{"compound": "bare Ru(0001)", "system": "reaction [C2H3O2]* + HfCp(OMe)3 → OMe* + [C2H3O2]Hf(C5H5)(OMe)2* (HfCp(OMe)3 = (cyclopentadienyl)trimethoxohafnium) at a full inhibitor layer of acetic acid (bound by AcOH → C2H3O2* + ½ H2; 7.6 per nm²), 1.57 nm² cell, gas at 10 Pa", "method": "transition-state theory on optB88-vdW//r2SCAN+rVV10", "remark": "not checked against measurements; from a constrained structure, not a true saddle; its electronic state is in doubt; the final products' energy is unknown; with estimated vibrations", "log10 of the net rate per site in s⁻¹, ignoring competing reactions (150 °C)": -56.8, "log10 of the net rate per site in s⁻¹, ignoring competing reactions (250 °C)": -47.0, "log10 of the net rate per site in s⁻¹, ignoring competing reactions (350 °C)": -40.3}
{"compound": "a-InGaO (In:Ga = 1:1)", "system": "O atom (neighbours Ga at 1.85 Å (which has 4 O), Ga at 1.86 Å (3 O), In at 2.16 Å (5 O); 2.89 Å from the defect) at an O vacancy (charge +1; the missing O was bonded to 3 Ga; nearest metals Ga at 2.0 Å, Ga at 2.0 Å, Ga at 2.4 Å, In at 3.4 Å and Ga at 3.7 Å)", "method": "LAK on r2SCAN geometries", "remark": "a learned potential made the glass; it may ionize in a larger cell; this form is never the stable one in HSE06", "net s spin on the atom (in its PAW sphere) [electrons]": 0.010, "net p spin on the atom (in its PAW sphere) [electrons]": 0.044}
{"compound": "GaN(10-10) surface with every topmost Ga capped by one OH and every topmost N by one H", "method": "HSE06 ΔSCF on r2SCAN+rVV10 geometries", "remark": "its lab check passed, but had no case like this", "core-level N 1s binding energy (interior line, about 6 Å deep, from the vacuum level, calibrated to one measured line) [eV]": 402.32}
{"compound": "H atom transfer from adsorbed PH3 to the Si-terminated (112) surface of tetragonal MoSi2, leaving PH2*", "method": "r2SCAN+rVV10//rev-vdW-DF2", "remark": "the same calculation in rev-vdW-DF2 missed its lab check; the saddle has no imaginary mode on a rigid slab", "activation barrier from the adsorbed reactant [eV]": 0.26, "energy of the transition state relative to the gas-phase reactant [eV]": -0.49}
{"compound": "gaseous TaCpCl3", "system": "name: trichloro(cyclopentadienyl)tantalum", "method": "ωB97M-V//ωB97X-D3(BJ)", "remark": "not checked against measurements", "adiabatic ionization energy [eV]": 6.43}
{"compound": "Sc (scandium)", "space_group": "P6_3/mmc", "system": "coherent twin interface on the (10-11) plane", "method": "r²SCAN", "remark": "rough", "expansion normal to the fault [Å]": 0.02}
{"compound": "gas-phase dissociative electron attachment e⁻ + Ti(allyl)Cl3 → Ti(allyl)Cl2 + Cl⁻", "method": "PBE0-D3(BJ)//ωB97X-D3(BJ)", "remark": "not checked against measurements", "thermochemical threshold energy at 0 K [eV]": -0.08}
{"compound": "amorphous SiO2 surface bearing 4.1 OH per square nanometre", "system": "etch step (*O)3Si(OH) + HF(g) + NH3(g) → (*O)2SiF(OH) + *OH + NH3(g) (HF breaking the Si-O back bond, with NH3 as the proton's relay), at a site where one Si atom starts bonded to O at 1.60, O at 1.63, O at 1.64, O at 1.64 Å, 1.45 nm² cell", "method": "transition-state theory on r2SCAN+rVV10", "remark": "this method missed its lab check on barriers; a higher saddle may lie on the way; one patch of a glass that a learned potential made; one site of one small amorphous model; the products lie above the transition state; the saddle covers only a later part of the step; the surface is metastable, as it has a lower form", "log10 of the rate constant of crossing the barrier in s⁻¹ (from the adsorbed state, 25 °C)": -0.4, "log10 of the rate constant of crossing the barrier in s⁻¹ (from the adsorbed state, 250 °C)": 5.2, "log10 of the rate constant of crossing the barrier in s⁻¹ (from the adsorbed state, 600 °C)": 8.2}
{"compound": "InGaZnO4 (IGZO)", "space_group": "P2/m", "system": "N_O–N_O, Ga and Zn ordered in rows, charge +3, spin 1/2, on the O site with 2 Ga and 2 Zn at a mean 1.99 Å and the O site with 1 Ga and 3 In at a mean 2.15 Å, about Cs symmetry, nucleus: O with 1 Zn at 1.94 Å and 3 In at 2.14 to 2.30 Å, 2.76 Å from the atom with the most spin, mean of 2 alike", "method": "r2SCAN on HSE06 geometries", "remark": "in a test radical the isotropic part was over 25% off the all-electron value", "isotropic ¹⁷O hyperfine coupling a [MHz]": -1.70, "axial ¹⁷O hyperfine coupling b (A∥ = a + 2b) [MHz]": -3.52}
{"compound": "Pd2Si (palladium silicide)", "space_group": "P-62m", "system": "(10-11) facet, outer planes as cut: Pd/Si/PdSi/Si at depths of 0.0/0.2/0.7/1.2 Å", "method": "r2SCAN+rVV10//rev-vdW-DF2", "remark": "not checked against measurements", "work function [eV]": 4.71, "measured": "Pd2Si (P-62m): work function = 5.1 eV (approximate mid-value of reported values)"}
{"compound": "Ir (iridium)", "space_group": "Fm-3m", "system": "extrinsic stacking fault (ESF) on (111)", "method": "LDA on r2SCAN geometries", "remark": "not checked against measurements", "fault energy [mJ/m²]": 375}
{"compound": "amorphous In-Ga-Zn oxide (In:Ga:Zn = 1:1:4)", "system": "O atom (bonded to 3 In and 2 Zn; to 3 In and 1 Zn without the defect; 2.72 Å from the defect) at interstitial H (charge -1; as H on metal; nearest metals In at 1.8 Å, Ga at 2.4 Å, Zn at 2.6 Å, Zn at 2.7 Å and Ga at 3.3 Å)", "method": "HSE06 on r2SCAN geometries", "remark": "such values missed their lab check; a learned potential made the glass; usually not the lowest form at this charge", "quadrupole coupling C_Q of ¹⁷O [MHz]": 1.78}
{"compound": "(Y,Sc):ZrO2, tetragonal P42/nmc, 6.25% Y plus 6.25% Sc cation-site substitution with compensating vacancies on 3.12% of O sites", "system": "stress-free, one quasi-random Zr28Y2Sc2O62 cell", "method": "r2SCAN+rVV10", "effective coordination number of O": 3.6, "mean bond length of O [Å]": 2.168}
{"compound": "an adatom of F on the Se face on free-standing monolayer MoSSe (Janus 2H)", "method": "rev-vdW-DF2", "most stable charge with Fermi level in mid gap [e]": -1}
{"compound": "RuAl(110) (clean surface)", "system": "surface Ru atom (bonded to 6 Al and 4 Ru, and to C and Ga of the adsorbate; 0.2 Å above the adsorbate-free surface's top heavy atom) beside reacted GaMe3 (split into CH3Ga (on Ru), CH3 (on Ru) and CH3 (on Al and Ru)), coverage 1.00 per nm²", "method": "PBEsol ΔSCF on r2SCAN+rVV10 geometries", "remark": "its lab check passed, but had no case like this; other products may be lower", "core-level Ru 3d5/2 binding-energy shift (relative to the substrate's own line) [eV]": 0.30}
{"compound": "gaseous NOI", "system": "name: iodooxonitrogen", "method": "ωB97X-D3(BJ)", "Hirshfeld charge on the N atom [e]": 0.12, "Hirshfeld charge on the O atom [e]": 0.03, "Hirshfeld charge on the I atom [e]": -0.14}
{"compound": "a Si dangling bond (backed by two O and one Si) near the interface of SiO2 on Si0.75Ge0.25(110) strained to Si", "system": "1.4 Å into the amorphous SiO2 from interface 1, total charge -1, reaction: Si-H + H in a bond of the channel → bare Si + H2", "method": "HISS", "remark": "one path at one site in one model; the bonds that change differ from those named; the products have a lower arrangement; the same calculation in HSE06 missed its lab check", "reverse barrier [eV]": 0.77, "reaction energy (final less initial state) [eV]": 1.64}
{"compound": "reaction Al(dmap)I2* → Al(dmap)I* + I* on Al/Ni-terminated NiAl(110)", "system": "dmap: 1-dimethylamino-2-propoxide", "method": "harmonic transition-state theory on rev-vdW-DF2", "remark": "this method missed its lab check on barriers; a bond is so stretched that an adsorbate may be little more than its pieces; the barrier may be far too high, as the path may not begin at the reactant's lowest pose; the path may not begin at the reactant's pose; no saddle was found on the path", "log10 of the forward rate constant in s⁻¹ (200 °C)": 5.5, "log10 of the forward rate constant in s⁻¹ (300 °C)": 6.9, "log10 of the forward rate constant in s⁻¹ (400 °C)": 7.9}
{"compound": "HfZrO4", "space_group": "Pc", "system": "Mg on Hf's site, polar orthorhombic phase, Hf and Zr in alternate (001) planes, charge -2, atom: Hf with 7 O at 2.05 to 2.28 Å, 3.6 Å from the defect", "method": "PBEsol ΔSCF on r2SCAN geometries", "remark": "such values missed their lab check, which had only other elements; the frozen core may make Hf's shifts 10 to 20% too large", "core-level Hf 4f binding-energy shift (relative to the perfect crystal) [eV]": -0.40}
{"compound": "amorphous Si30B8O72 (borosilicate glass, 4 B : 15 Si)", "system": "reaction B-O + NH3 → B-NH2 + H-O of one molecule with one B-O bond, at one 1.36 Å bond picked as typical, with the attacked B bonded to 3 O, and the leaving O to 1 B and 1 Si at an angle of 125° to the bond", "method": "PBE0-D3(BJ) on r2SCAN+rVV10 geometries", "remark": "barely checked against measurements; the glass is a bond-switching model; probably about 0.2 eV too low, to judge by coupled cluster on molecules", "transition-state energy (relative to the free gas and the empty glass) [eV]": 0.80, "activation barrier (from the molecule's lowest state beside the bond) [eV]": 1.72}
{"compound": "a-Al2O3 slab with 7.2 surface OH per nm²", "system": "reaction OH* + pyrrole → NC4H4* + H2O, 1.11 nm² cell, gas at 10 Pa", "method": "transition-state theory on r2SCAN+rVV10", "remark": "this method missed its lab check on sticking probabilities; one patch of a glass that a learned potential made; other bonds change too; the slab has a lower form", "log10 of the reverse rate constant in s⁻¹ (250 °C)": 12.2, "log10 of the reaction probability per collision (250 °C)": -10.8}
{"compound": "single Cd atom on freestanding 1H-TaS2 monolayer with one S vacancy in the top S layer", "system": "where it lands from above", "method": "rev-vdW-DF2", "Bader charge of Cd [e]": 0.29, "Hirshfeld moment of Cd [μB]": 0.00, "net spin moment [μB]": 0, "shortest Cd-Ta distance [Å]": 3.04}
{"compound": "the reaction H2* + O* → OH* + H* on Mo/N-terminated β-Mo2N(001)", "method": "r2SCAN+rVV10//rev-vdW-DF2", "remark": "not checked against measurements", "reaction energy (each species adsorbed separately) [eV]": 0.01}
{"compound": "gas-phase reaction Li(iPr-amd) + H2O → Li(OH) + HiPr-amd", "system": "iPr-amd: N,N'-diisopropylacetamidinato", "method": "ωB97M(2)//PBE0-D3(BJ)", "remark": "not checked against measurements; the saddle lies below the separated products; the reactants first form a complex; the barrier from the reactants' complex may be much higher", "activation enthalpy at 298 K (one step, from separated reactants) [kJ/mol]": -63.3}
{"compound": "reaction SiFI3(g) + e⁻ → SiFI2⁺(g) + I(g) + 2e⁻", "method": "r2SCAN-D4//ωB97X-D3(BJ)", "remark": "not checked against measurements", "thermochemical threshold energy at 0 K [eV]": 10.54}
{"compound": "free-standing cubic (P-43m) ZrO2(111) slab with 5 cation layers", "system": "with 2 × (O replaced by NH) on each face per 45 Å² cell", "method": "PBEsol on r2SCAN+rVV10 geometries", "remark": "not checked against measurements; the film left that phase as it relaxed, and what it became depends on the search; sensitive to the arrangement of H", "magnitude of the difference between its faces' vacuum levels [eV]": 0.00}
{"compound": "rutile TiO2 with 2 Ga for Ti and 1 Mo for Ti in 8 formula units", "system": "lowest arrangement found, stress-free, space group Imm2, the ideal rutile cell's axes a ≤ b, single domain at 0 K and fixed strain", "method": "r2SCAN+rVV10 with PBEsol's Born charges and ε∞", "remark": "this method missed its lab check; the cell is polar, so this may be a frozen ferroelectric's response; undoped rutile TiO2 comes out much too soft", "mean static permittivity": 73.7, "static permittivity along a": 81.7, "static permittivity along b": 81.7, "static permittivity along c": 57.7}
{"compound": "adsorbate-free (111) surface of CoSi2 with Si/Co/Si as its top three atomic layers", "system": "Cl atom (bonded to Si and Co of the surface) of reacted Si2Cl6 (split into Cl5Si2 (on Co) and Cl (on Co and Si)), coverage 0.91 per nm²", "method": "RPBE ΔSCF on r2SCAN+rVV10 geometries", "remark": "its lab check passed, but had no case like this; other products may be lower", "core-level Cl 2p3/2 binding energy (from the Fermi level, calibrated to one measured line) [eV]": 198.76}
{"compound": "amorphous In-Ga-Zn-O (In:Ga:Zn = 1:2:1)", "system": "O atom (bonded to 1 In and 2 Ga at 1.86 to 2.24 Å), defect-free, quenched sample 2", "method": "r2SCAN with semicore states", "remark": "such values missed their lab check; a learned potential made the glass", "quadrupole coupling C_Q of ¹⁷O [MHz]": 4.68}
{"compound": "amorphous In-Ga-Zn-O (In:Ga:Zn = 5:1:6)", "system": "O atom (bonded to 4 In; 3.44 Å from the defect) at an O vacancy holding one H (charge -1; as H on metal; the missing O was bonded to 3 In; nearest metals In at 1.9 Å, In at 2.2 Å, In at 2.4 Å, In at 2.5 Å and Ga at 3.6 Å)", "method": "r²SCAN", "remark": "such values missed their lab check; a learned potential made the glass; it may ionize in a larger cell; metals trap two of the electrons, and in HSE06 such forms are almost never as stable as charge +1; includes a lasting rearrangement of the glass", "quadrupole coupling C_Q of ¹⁷O [MHz]": 2.29, "field-gradient asymmetry η": 0.73}
{"compound": "Ti on W's site beside O on Se's site in free-standing monolayer 2H-WSe2", "method": "HSE", "remark": "the spin is unsure; such sites, shapes and spins missed their lab check", "net spin moment (charge +1) [μB]": 1}
{"compound": "wurtzite GaN with 16.7% La on the cation sublattice", "system": "(0001) film at -3% biaxial strain, one quasi-random Ga40La8N48 cell, lowest unconstrained path found for polarization reversal in 48 formula units", "method": "r2SCAN+rVV10", "volume per cation site (at the transition state) [Å³]": 24.64, "c/a ratio (at the transition state)": 1.714, "theoretical band gap (at the transition state) [eV]": 1.52}